Calculated properties

## hydroxylated monoclinic HfO2(001), with 7.6 bridging OH per nm², Cl atom (in Cl5Si2; bonded to Si; Cl-Si 2.04 Å; one of 2 alike) of the adsorbed product of the step O-H* + Si2Cl6 → O-Si(SiCl3)Cl2* + HCl (SiCl3 = trichlorosilyl), coverage 0.95 per nm²
HSE06 ΔSCF on r²SCAN+rVV10 geometries results
remark: its lab check passed, but had no case like this; the product may have lower forms
Cl 2p3/2 binding energy (referenced to the vacuum level of the adsorbate-free surface, calibrated to one measured line): 204.59 eV

## OH- and H-passivated Ge(100)-2×1 (one of each per dimer, OH lining one side of the row and H the other), Cl atom (in ClF, which has no bond to the surface; bonded to F) of reacted ClF3 (split into ClF (with no bond to the surface) and 2 × F (on Ge)), coverage 0.78 per nm²
PBEsol ΔSCF on r²SCAN+rVV10 geometries results
remark: other products may be lower; less sure, as electrons probably drifted into a level that the hole pulls down; a charge-transfer final state, so the main line may lie higher
Cl 2p3/2 binding energy (referenced to the vacuum level of the adsorbate-free surface, calibrated to one measured line): 204.11 eV

## bare Rh(111), Cl atom (bonded to 3 Rh of the surface) of the adsorbed product of the step SiCl4 → SiCl3* + Cl*, coverage 1.01 per nm²
r²SCAN ΔSCF on r²SCAN+rVV10 geometries results
remark: its lab check passed, but had no case like this; the product may have lower forms
Cl 2p3/2 core-level binding energy (CLBE, Fermi-level reference, aligned to one measured peak): 198.56 eV

## OH-terminated α-cristobalite SiO2(101) bearing 4.9 single Si–OH groups per square nanometer, Cl atom (in C6H18ClSb2Si2; bonded to Sb) of the adsorbed product of the step O-SbCl2* + Sb(SiMe3)3 → O-SbCl(Sb(SiMe3)2)* + SiMe3Cl (earlier: SbCl3 binds at O-H and loses Cl as HCl), coverage 0.61 per nm²
PBEsol ΔSCF on r²SCAN+rVV10 geometries results
remark: its lab check passed, but had no case like this; the product may have lower forms; less sure, as electrons probably drifted into a level that the hole pulls down
Cl 2p3/2 binding energy (referenced to the vacuum level of the adsorbate-free surface, calibrated to one measured line): 204.37 eV

## TiN(100) (clean surface), Cl atom (bonded to Ti of the surface; one of 2 alike) of reacted SOCl2 (split into OS (on Ti) and 2 × Cl (on Ti)), coverage 0.86 per nm²
RPBE ΔSCF on r²SCAN+rVV10 geometries results
remark: its lab check passed, but had no case like this; other products may be lower
Cl 2p3/2 core-level binding energy (CLBE, Fermi-level reference, aligned to one measured peak): 197.82 eV

## bare monoclinic ZrO2(-111), Cl atom (bonded to 3 Zr of the surface) of the adsorbed product of the step SiCl3* → SiCl2* + Cl* (earlier: Si2Cl6 dissociates at its bond to SiCl3; SiCl3 = trichlorosilyl), coverage 0.75 per nm²
PBEsol ΔSCF on r²SCAN+rVV10 geometries results
remark: its lab check passed, but had no case like this; the product may have lower forms
Cl 2p3/2 binding energy (referenced to the vacuum level of the adsorbate-free surface, calibrated to one measured line): 204.27 eV